First-principles data

a (001) superlattice of rock-salt SrO and BaO, 2 and 2 cation planes in turn, stress-free, space group P4/nmm, pseudocubic axes a ≤ b / DFT-PBEsol (remark: not checked against measurements) / unit-cell dimension a 5.319 Å / unit-cell dimension b 5.319 Å / c-axis lattice constant 5.335 Å / Vf.u. 37.74 Å3
cyclo[CH2CH2CH2CHCH]* on Co(0001) / optB88-vdW//rev-vdW-DF2 (remark: the same calculation in rev-vdW-DF2 missed its lab check) / ΔE_ads (negative for stable adsorption) -1.06 eV / formation energy referenced to gas-phase CH4 and H2 3.74 eV
hexagonal indium mononitride (InN) (P63mc, No. 186), glide on (0001) with slip vector 1/3[1-100], glide set, n = 10×10²⁰ cm⁻³ / DFT-r2SCAN / length of the slip vector, b 2.048 Å
amorphous HfO2 with 6.7 OH per nm², reaction O-H* + Hf(OtBu)4 → O-Hf(OtBu)3* + tBuOH (Hf(OtBu)4 = tetrakis(tert-butoxo)hafnium), 2.39 nm² cell, gas at 10 Pa / transition-state theory on ωB97M-V//r²SCAN+rVV10 (remark: r2SCAN+rVV10 missed its lab check on sticking probabilities; one patch of a glass that a learned potential made) / Arrhenius activation energy for reaction from the adsorbed state (250 °C) 0.47 eV / log10 of the first-order rate constant for reaction of the adsorbed species, in s⁻¹, at 250 °C 8.8 / lg of the reactive collision probability at the surface at 250 °C 0.0
orthorhombic platinum dibismuthide, relaxed using the r2SCAN functional, a the shortest axis and c the longest / r²SCAN + Boltzmann transport with a constant mean free path (remark: this method missed its lab check; without dispersion, so weakly bound layers or chains may lie too far apart; the bands' parts of the mean Hall coefficient nearly cancel, so unequal scattering could change even its sign) / ordinary Hall coefficient R0 at 295 K in a weak field parallel to a (negative for electron-like carriers) -2.98 ×10⁻¹⁰ m³/C / ordinary RH at 295 K (H ∥ b, low-field limit, negative if electron-like) -10.4 ×10⁻¹⁰ m³/C / low-field ordinary Hall coefficient RH at 295 K for B ∥ c -8.78 ×10⁻¹⁰ m³/C / directionally averaged low-field Hall coefficient R0 at T = 295 K -7.38 ×10⁻¹⁰ m³/C
NO/C54-TiSi2(131) adlayer (Si/Ti-terminated substrate, axes a < b < c), in-plane cell area 1.11 nm² / harmonic free energies on r²SCAN+rVV10//rev-vdW-DF2 (remark: not checked against measurements; rough, and ignores reactions; a lower bound, as no denser layer was counted) / equilibrium coverage at 200 °C and 10 Pa NO 8.1 per nm² / equilibrium coverage at 300 °C and 10 Pa NO 8.1 per nm² / equilibrium coverage at 400 °C and 10 Pa NO 7.2 per nm²
Heusler LuCu2In (Fm-3m) / LAK (remark: not checked against measurements) / ρλ at constant λ 14.2 ×10⁻¹⁶ Ω m²
isolated neutral Co–Br atom pair, lowest electronic state found, relative to the separated-atom limit / scalar-relativistic CCSD(T) (remark: not checked against measurements) / pair potential V(r) at r = 0.4 Å 2916.0 eV / pair potential V(r) at r = 0.45 Å 2064.2 eV / pair potential V(r) at r = 0.5 Å 1512.2 eV / pair potential V(r) at r = 0.6 Å 845.2 eV / pair potential V(r) at r = 0.7 Å 491.6 eV / pair potential V(r) at r = 0.8 Å 289.9 eV